First-principles data

hexagonal Rh3 Sn2 Sr1 (space group P6mm); LDA (remark: doubtful: it includes the strain energy of another functional's geometry); formation energy -0.56 eV/atom
tetragonal Cu2 Ga1 Ir1 (space group P4/mmm); r²SCAN (remark: doubtful: differences from other cells or methods may come from unequal k-meshes, smearings or other settings); lowest optical phonon at the zone centre (negative if imaginary) 133.6 cm⁻¹
tetragonal Ga2 N4 Sn1 Zn1 (space group I-4); HSE06 (remark: doubtful: it includes the strain energy of another functional's geometry); formation energy -0.25 eV/atom
rhombohedral carbon dioxide (space group R-3c), P = 1 GPa; rVV10; lowest optical phonon at the zone centre (negative if imaginary) 38.25 cm⁻¹
cubic Ag1 Sn1 Y1 (space group F-43m); GGA-PBEsol; bulk modulus 79 GPa
triclinic Al4 Br1 Cl1 I2 Se4 (space group P1); HSE06+D3(BJ) (remark: without LO-TO splitting); highest zone-center phonon 539 cm-1
orthorhombic In1 La1 S3 (space group Pnma); GGA-PBEsol; computed band gap 1.57 eV
rhombohedral bismuth scandate (space group R3c); Hartree-Fock (remark: doubtful); highest zone-centre vibration of the computed cell 753.4 cm⁻¹
rhombohedral Cd1 Mn2 O6 Ti1 (space group R3); OFR2; largest spin moment on one atom 4.363 μB
hexagonal Mo1 S2 Te2 Ti1 (space group P-6m2); rVV10; lowest optical phonon at the zone centre (negative if imaginary) 29.88 cm⁻¹
tetragonal In2 Li1 Sb1 Te2 (space group I-4m2); TM; hole mass (harmonic mean over directions) 0.219 m_e
Hf2MoVN2 (space group Pm); GGA-PBEsol; formation energy -1.03 eV/atom
rhombohedral Cs1 K1 Se1 (space group R-3m); PET-OMat-S (machine-learned potential); volume 45.2 Å³/atom
tetragonal Cu1 Mg1 (space group P4/mmm); r²SCAN; volume 15.2 Å³/atom
monoclinic Ge2 S1 Se3 Sn2 (space group Pm), under biaxial strain of +2% in the (001) plane; rVV10; lowest optical phonon at the zone centre (negative if imaginary) 27.75 cm⁻¹
FrCdICl2 (space group P4/mmm); PET-MAD-S 1.6 (machine-learned potential); bulk modulus 30 GPa
monoclinic O4 Rb4 Ru1 (space group C2/m); MACE-MPA-0 (machine-learned potential); shear modulus (Hill average) 12.83 GPa; Young's modulus (Hill average) 32.97 GPa; Poisson's ratio (Hill average) 0.285; longitudinal speed of sound in a polycrystal 3.195 km/s; transverse speed of sound in a polycrystal 1.752 km/s; elastic Debye temperature 206.4 K
Ruddlesden–Popper Sr4Ti3O10, under biaxial strain of +0.8% in the (110) plane; r²SCAN; energy relative to the unstrained cell 1.662 meV/atom; mean in-plane stress, positive in tension 2.595 GPa
In (space group Cmcm); r²SCAN (remark: doubtful: the k-mesh, or the interpolation on it, may be too coarse); density of states within about 0.2 eV of the Fermi level 0.460 states/eV per atom
tetragonal Si1 Ti2 (space group I4/mcm); r2SCAN+SOC; computed band gap 0.00 eV
TiTaRuAl3 (space group Amm2); HSE06; computed band gap 0.00 eV
tetragonal Cs2 I4 Se1 (space group I4/mmm), (001) biaxial strain, ε∥ = +3%, ε⊥ = 0; r²SCAN; mean distance to the nearest neighbour 3.179 Å; shortest distance from Cs to its first shell of neighbours 4.029 Å; longest distance from Cs to its first shell of neighbours 4.029 Å
BaMgRh2N2 (space group P4/mmm); HSE06; elastic constant C33 630.3 GPa; elastic constant C44 8.40 GPa; Poisson's ratio (Hill average) 0.335
half-Heusler HfRhAs (space group F-43m); SOGGA11; highest zone-centre vibration of the computed cell 210.3 cm⁻¹